Calculated properties

| Compound | System | Functional | Remark | NQCC C_Q for ¹⁷O [MHz] |
|---|---|---|---|---|
| low-density amorphous InGaZnO4 (4.75 g/cm³) | O atom (bonded to 2 In, 1 Ga and 1 Zn at 1.81 to 2.41 Å), defect-free quenched configuration #8 | r2SCAN with semicore states | such values missed their lab check; a learned potential made the glass | -3.39 |